First-principles data

Task: estimate the PET-MAD, anharmonic (SCPH), on a structure that the potential relaxed and DFT didn't result for Sc3SnO (P4/mbm) (temperature: 300).
Answer: lowest static mode wavenumber in the superlattice at 300 K from SCPH using a machine-learned force field 59 cm-1, static ω of the softest cell-doubling phonon (T = 300 K, SCPH, ML potential) 84 cm-1, σ^A (300 K, SCPH, MLIP, incl. zero-point motion) 0.19, F_vib(300 K, SCPH, MLIP) -1.0 meV/atom, dynamical stabilization temperature (SCPH, machine-learned potential) 0.0 K and σ^A (300 K, SCPH, MLIP, no zero-point motion) 0.18

Task: estimate the PET-OMAD, anharmonic (SCPH), on a structure that the potential relaxed and DFT didn't result for Hf3AlN (No. 63) (temperature: 300).
Answer: lowest static mode wavenumber in the superlattice at 300 K from SCPH using a machine-learned force field 46 cm-1, static ω of the softest cell-doubling phonon (T = 300 K, SCPH, ML potential) 48 cm-1, σ^A (300 K, SCPH, MLIP, incl. zero-point motion) 0.16, F_vib(300 K, SCPH, MLIP) -3.9 meV/atom, dynamical stabilization temperature (SCPH, machine-learned potential) 0.0 K and σ^A (300 K, SCPH, MLIP, no zero-point motion) 0.15